Simulation summary

GeS (germanium monosulfide) (Imm2) was studied in r2SCAN and r2SCAN+rVV10 (remark: signs depend on the cell's orientation), where its r23^ion equals 9.80 pm/V, its r33^ion equals -3.81 pm/V, its r51^ion equals -3.03 pm/V, its r13^ion equals -1.94 pm/V and its r42^ion equals -0.20 pm/V.
Within r2SCAN meta-GGA, Ta3Sb(PO4)6 (R3) (remark: signs depend on the cell's orientation) is found to have a r33^ion of -1.75 pm/V, a r41^ion of 0.66 pm/V, a r51^ion of -0.79 pm/V, a r22^ion of -0.25 pm/V, a r13^ion of -0.66 pm/V and a r11^ion of -0.47 pm/V.
Ag2CaF8 (I422) was studied in r2SCAN meta-GGA (remark: signs depend on the cell's orientation), where its r41^ion equals -0.81 pm/V.
Ca3Sr3As4P2 (P-62m) was studied in r2SCAN and r2SCAN+rVV10 (remark: signs depend on the cell's orientation), where its r11^ion equals 0.17 pm/V.